First-principles data

Formula, Space group, System, Theory, Remark, Result
Si replacing Hf near the interface of an amorphous HfO2 layer on amorphous In3GaZn2O8, -, "at a depth of 2.5 Å in amorphous HfO2 from interface 1, 8-fold coordinated by O", DFT-HSE06, one site in one model; the glass itself may hold the carrier; involves a charge at which the stack's own anions bond to each other; not converged with the cell's size; this method missed its lab check; includes rebonding, mass-weighted displacement ΔQ between the charge states (+4/+2) 17.7 amu^½ Å
"a 2-atom Bi cluster on a free monolayer of MoS2, with one top S in 16 missing", -, "lowest form found, unreacted with the surface", DFT-PBEsol, the same calculation in r2SCAN+rVV10 missed its lab check; each separated part has a vacancy of its own; the flat form isn't level, binding energy per atom against isolated adatoms (positive if bound) -0.99 eV; energy to detach one atom as an isolated adatom -1.98 eV
diamond-cubic Ge, Fd-3m, "N on Ge's site next to Si on Ge's site, at the measured lattice, charge 0, spin 1/2, about Cs symmetry, nucleus: Ge with 4 Ge at 2.45 Å, 6.16 Å from the atom with the most spin", DD-PBE0 on HSE06 geometries, the isotropic part lacks core polarization, isotropic ⁷³Ge hyperfine coupling a -10.4 MHz; axial ⁷³Ge hyperfine coupling b (A∥ = a + 2b) -1.02 MHz
"OH-terminated a-SiO2, reconstructed, then dosed with HCl at 1.4 nm⁻²", -, "recoil ejection of SiCl(OH) from the surface, COM kick to SiCl(OH) along the outward normal, E_recoil = 17.84 eV, 2 Si-O bonds to slab, group's Si at depth 2.65 Å from topmost atom, A_cell = 1.45 nm², T = 0 K, one run", r2SCAN molecular dynamics, "may be off, as the trajectory didn't conserve energy well; a learned potential made the glass", gain in potential energy (at 170.2 fs) 11.94 eV